TiNi₄Pt₇ (P-1, no. 2); r2SCAN meta-GGA; worst-axis ρ_0λ 14.7 ×10⁻¹⁶ Ω m²; spin polarization of the current 8 %
La₂ZnGa₂ (C2/m, no. 12); r2SCAN meta-GGA; worst-axis ρ_0λ 35.8 ×10⁻¹⁶ Ω m²; spin polarization of the current 22 %
Ca₅InAl₅ (P-6m2, no. 187); r2SCAN meta-GGA; reflectance at 450 nm 56 %; reflectance at 550 nm 54 %; reflectance at 633 nm 56 %; reflectance at 650 nm 56 %
Ti₆IrPt (Pm-3, no. 200); r2SCAN meta-GGA; C11 278 GPa; C12 117 GPa; C44 47.2 GPa
RbNa2NpO5 (Immm); r2SCAN meta-GGA; effective mass of holes in the b direction 2.0 m0; hole effective mass along [001] 3.1 m0; m_h* (∥ a) 4.0 m0
Ba₄AgSn (C2/c, no. 15); r2SCAN meta-GGA; density of states at the Fermi level with spin-orbit coupling 0.76 per eV per atom
Y₂ZrO₅ (Pnma, no. 62); r2SCAN meta-GGA; hole effective mass along [001] 1.1 m0; m_h* (∥ a) 1.7 m0; effective mass of holes in the b direction 1.9 m0
C₁₂H₂₁NO₂ (Cc, no. 9); r²SCAN+rVV10; minimum H–O interatomic distance 0.98 Å; minimum C–H interatomic distance 1.09 Å; minimum C–N interatomic distance 1.16 Å; minimum C–O interatomic distance 1.43 Å; NN C–C separation 1.46 Å
C₁₀H₈N₂Se (P-1, no. 2); r²SCAN+rVV10; C 2p orbital occupancy per atom 2.8; band center ε_2p − E_VBM of occupied C states -5.10 eV; H 1s orbital occupancy per atom 0.7; band center ε_1s − E_VBM of occupied H states -6.12 eV; N 2p orbital occupancy per atom 3.6; band center ε_2p − E_VBM of occupied N states -3.58 eV
YCu4Si3 (P4/mmm); r2SCAN meta-GGA (remark: metallic, and in good metals electrons carry most of the heat); ratio of bulk modulus to shear modulus 1.96; longitudinal sound velocity 5.97 km/s; shear-wave speed c_s 3.29 km/s; average sound speed v_avg 3.67 km/s; θ_Debye 444 K; minimal lattice thermal conductivity (k_min) 1.2 W/(m·K)
Mg5Pt4Zn4 (I4/m); r2SCAN meta-GGA; C11 124 GPa; C12 88.2 GPa; C13 85.6 GPa; C33 120 GPa; C44 38.9 GPa; C66 33.5 GPa
Pd7Au (Fm-3m), 197Au Mössbauer spectrum; r2SCAN meta-GGA; ΔE_Q(Au) 0.00 mm/s
AgMgSnSe₄ (Imma, no. 74); r²SCAN+rVV10; reflection dip wavelength λ_dip 580 nm; dip reflectivity R_dip 17 %
β-lead phosphate (R-3m, no. 166); r²SCAN+rVV10; compression modulus 84 GPa; vs measured: bulk modulus 43.93 GPa (trigonal high-pressure phase, 298 K, fit to data at 1.8-6 GPa, extrapolated to zero pressure, compression)
Cu₂Sn₂Cl₇ (C2/m, no. 12); HSE06 hybrid DFT; largest sphere-integrated Cu moment magnitude 0.35 Bohr magnetons; largest sphere-integrated Cl moment magnitude 0.11 Bohr magnetons
Bi2Ge2O7 (C2/m); GW (G0W0@r²SCAN); calculated minimum direct band gap 3.70 eV; spectral weight of the quasiparticle peak at the VBM 0.78; spectral weight of the quasiparticle peak at the CBM 0.83; calculated energy gap including spin-orbit interaction 3.33 eV; calculated spin-orbit-corrected direct band-gap energy 3.33 eV
Rb₃LiCr₂O₈ (P-3m1, no. 164); r2SCAN meta-GGA; ΔH_f -2.1 eV per atom
BaSb₂Se₄ (Cc, no. 9); r²SCAN+rVV10; band center ε_4p − E_VBM of occupied Se states -2.13 eV
YZr3Al8 (R3m); r2SCAN meta-GGA; plasma energy 2.07 eV; rms electron group velocity at E_F 2.56 ×10⁵ m/s; ρ_0 × λ 33.4 ×10⁻¹⁶ Ω m²; lowest plasma frequency ω_p 2.07 eV; maximum plasma frequency 2.08 eV; ρλ along the most favorable axis 33.0 ×10⁻¹⁶ Ω m²
Rh₂InGa (P4/mmm, no. 123); r2SCAN meta-GGA; imaginary part of the interband dielectric function at 3 eV 11; imaginary part of the interband dielectric function at 5 eV 6.2
La10Sb3Te3 (P-62m); r²SCAN+rVV10; ⟨V_Bader⟩(La) 28.3 Å³; ⟨V_Bader⟩(Sb) 39.0 Å³; ⟨V_Bader⟩(Te) 37.6 Å³
HfMnAu₄ (C2/m, no. 12); r2SCAN meta-GGA; ⟨V_Bader⟩(Hf) 12.6 Å³; ⟨V_Bader⟩(Mn) 11.4 Å³; ⟨V_Bader⟩(Au) 20.6 Å³
HfZr₅In₂ (Pbam, no. 55); r2SCAN meta-GGA; worst-axis ρ_0λ 16.8 ×10⁻¹⁶ Ω m²
iridium tetrafluoride (Cmce, no. 64); r²SCAN+rVV10; ⟨V_Bader⟩(Ir) 12.0 Å³; ⟨V_Bader⟩(F) 12.2 Å³
Rb₂TlVCl₆ (P2₁/m, no. 11); r²SCAN+U+rVV10; maximum spin moment within an atomic sphere 1.75 Bohr magnetons
MnHCO₃ (P2₁/c, no. 14); r²SCAN+U+rVV10; m_e* (DOS) 5.6 m0; conduction band effective density of states N_c at 300 K 3.3e+20 cm^-3; energy of the next same-spin conduction band above the lowest conduction band 0.00 eV; valence-band hole effective mass 34 m0; valence band DOS mass 13 m0; N_v at 300 K 1.1e+21 cm^-3
Fe₅IrPt₄ (Pmmm, no. 47); r2SCAN meta-GGA; density of states at the Fermi level 0.40 per eV per atom
silver selenate (I-42m, no. 121); r²SCAN shifted to the HSE06 gap; n_⊥c (λ = 589 nm) 1.93; refractive index n in the crystallographic c direction at λ = 589 nm 1.90
NiIr₃ (Pmmm, no. 47); r2SCAN meta-GGA; volume dependence of the magnetic moment, ∂ln m/∂ln V 10.1; bulk modulus 328 GPa
Ag₆F₅ (C2/m, no. 12); r2SCAN meta-GGA; ΔH_f -1.1 eV per atom
BaPt₅Ga₂ (Immm, no. 71); r2SCAN meta-GGA; mean net atomic charge of Ba from Bader analysis 1.33 e; mean net atomic charge of Pt from Bader analysis -0.57 e; mean net atomic charge of Ga from Bader analysis 0.76 e
ScCuAuZn (F-43m, no. 216), gold-197 Mössbauer spectra; r2SCAN meta-GGA; ΔE_Q(Au) 0.00 mm/s